DFT results

r²SCAN run on low-density amorphous structure of InGaZnO₄ at 4.75 grams per cubic centimetre, In atom (neighbours O at 2.07, 2.10, 2.13, 2.15 and 2.17 Å; nearest metal Ga at 3.02 Å; 2.26 Å from the defect) at an O vacancy (charge +2; the missing O was bonded to 1 In, 1 Ga and 1 Zn; nearest metals Zn at 2.0 Å, In at 2.3 Å, Ga at 2.9 Å, Zn at 3.2 Å and Ga at 3.3 Å) (remark: such values missed their lab check, which had only other elements; a learned potential made the glass) finished: C_Q(¹¹⁵In) = 199 MHz, η (EFG) = 0.66